- amorphous Si$_3$N$_4$ with surface densities of 4.3 NH$_2$ and 4.3 NH per nm², (tert-butyl)(dimethylamino)dimethylsilane adsorbed, 1.16 nm² supercell: optB88-vdW//r2SCAN+rVV10 (remark: not checked against measurements; one patch of a glass that a learned potential made; the slab has a lower form) molecular adsorption energy (negative if bound) -0.86 eV